1. hydroxylated ($\bar{1}$11) surface of monoclinic ZrO$_2$ with 4.5 bridging OH groups per nm², surface Zr atom (bonded to 6 O, and to O of the adsorbate; 1.5 Å below the adsorbate-free surface's top heavy atom; one of 2 alike) beside reacted 2,2,6,6-tetramethyl-3,5-heptanedione (enol) (split into C11H19O2 (on Zr) and H (on O)), adsorbed at an areal density of 0.56/nm²: r²SCAN on r²SCAN+rVV10 geometries (remark: other products may be lower) initial-state Bader charge of Zr (no core hole) 2.67 e, final-state partial charge on Zr from Bader analysis, including the charge of the core hole 2.72 e, CLS_max − CLS_min for Zr 3d5/2 over like atoms (initial state) 0.27 eV